Q: What does our DFT code (rVV10) give for SiGeO4 with the LAU topology at 258 K and 3 bar (10% Kr in Ar, desorption at 0.02 bar)?
A: The delta loading is 0.369 mmol/g.

Q: What does VASP (PBE-D3) give for SiO2 (ATO, 340 K, 8 bar) (20% Xe in Kr, desorption at 0.02 bar)?
A: The delta loading is 0.694 mmol/g.